crystal	symmetry	theory	lowest optical phonon at the zone centre (negative if imaginary) [cm⁻¹]
hexagonal Ca2Cu3Ge	P63/mmc	PBEsol	90.14
Na2Fe2OSe2	I4/mmm	r2SCAN	77.08